| Crystal | Space group | System | Method | Remark | Result |
|---|---|---|---|---|---|
| amorphous SiO₂ with 4.1 Si-CH₃ groups/nm² | - | F atom (bonded to C of the surface) of reacted ClF3 (split into ClF (with no bond to the surface), CH3F (with CH3 from the slab, with no bond to the surface) and F (on Si)), surface concentration Γ = 0.69 nm⁻² | HSE06 ΔSCF on r²SCAN+rVV10 geometries | not checked against measurements; one small patch, and a learned potential made the glass; other products may be lower | F 1s chemical shift referenced to gas-phase ClF₃, mean of 3 F bonded to Cl -1.97 eV |
| GaN (wurtzite), Zn content 8.33% and Hf content 8.33% of cation sites | - | (0001) film with εxx = εyy = +2% in the film plane, one Ga₄₀Zn₄Hf₄N₄₈ SQS supercell, all dipoles reversed together via the layered hexagonal structure | r²SCAN | the same calculation in r2SCAN+rVV10 missed its lab check; real films switch at far lower fields | intrinsic coercive field from max. dE/dP along the path, forward switching 30.2 MV/cm; intrinsic coercive field for backward switching, from the steepest slope of the energy path 30.2 MV/cm |
| an O vacancy with added 2 H near the interface of amorphous HfO2 on amorphous SiO2 | - | 0.8 Å into the amorphous SiO2 from interface 1 | HSE | one site in one model; shallow levels aren't counted; the passivant doesn't stay bonded at the defect | equilibrium trap charge state with EF at Ev of a-HfO₂ 4 e; equilibrium defect charge in the n-type limit, EF = EC of amorphous HfO₂ 0.00 e |
| bixbyite In₂O₃ | Ia3̄, No. 206 | interstitial nickel atom (Niᵢ), net charge: +2, number of unpaired electrons: 2 | HSE | - | d(Ni–O) for the 3 closest O atoms 2.09 Å; stretching force constant between nickel and each of its 3 nearest oxygen atoms 2.6 eV/Å²; 4th to 6th shortest Ni–O interatomic distance 2.26 Å; Ni–O stretching force constant for the 4th to 6th nearest O atoms -0.5 eV/Å²; dNN(Ni–In) 2.58 Å; spring constant for stretching between nickel and the closest indium atom 6.0 eV/Å² |
| reaction Mo((CH3)3CN)2(N(CH3)2)2* → Mo((CH3)3CN)2(N(CH3)2)* + N(CH3)2* on Si-terminated tetragonal MoSi2(112) precovered with 4.8 H per nm² | - | supercell area of 1.65 nm² | RPBE//rev-vdW-DF2 | the reactant is unbound in this method, so this means little | Ea from the adsorbed reactant 0.23 eV |
| BaTiO₃ (perovskite, 8 f.u.) with Nd-for-Ba substitution (×2) and Ba vacancy (×1) | - | lowest-energy arrangement found, stress-free, space group P4mm, pseudocubic axes with a ≤ b ≤ c, single domain at 0 K, clamped strain | GGA-PBEsol | the same calculation in r2SCAN+rVV10 missed its lab check; the cell is polar, so this may be a frozen ferroelectric's response | effective k value along b over ±1 MV/cm 183; P_ind along b at 1 MV/cm 16.11 μC/cm2; Wst (1 MV/cm, E ∥ b) 6.03 J/cm³ |
| inverse spinel SnZn₂O₄ | P4₁22, No. 91 | substitutional barium on the tin site (Ba_Sn) | HSE | - | minimum Ba–O interatomic distance in charge state -2 2.40 Å; magnitude of the Ba displacement from its lattice site for defect charge -2 0.39 Å |
| initially bare cubic TaN(100), then modified (N replaced by 3 Cl: 5.2 per nm²) | - | recoil ejection of Cl from the surface, kick along the outward normal to the Cl atom, which has 4 Cl-Ta bonds to the surface and is outermost, 0.77 nm² cell at 0 K | RPBE on r²SCAN geometries | not checked against measurements | single-point removal energy of neutral Cl with no geometry optimization 4.25 eV |